According to MACE-MPA-0 (machine-learned potential), Ni1 Ru3 (C2/m, no. 12) has a mean atomic volume of 13.3 Å³/atom.
At the DFT-r2SCAN level, Ca2AuCu (Amm2) shows a mean atomic volume of 24.5 Å³/atom.